| crystal | system | functional | d_NN(As–P) [Å] | As–P stretching force constant for the nearest P atom [eV/Å²] | arsenic–phosphorus separation for the 2nd through 4th closest neighboring phosphorus atoms [Å] | As–P stretching force constant for the 2nd to 4th nearest P atoms [eV/Å²] |
|---|---|---|---|---|---|---|
| InP | arsenic incorporated on the indium sublattice (AsIn), defect charge +1, spin magnetic moment 1 μ_B | r2SCAN meta-GGA | 2.46 | 3.3 | 2.48 | 2.8 |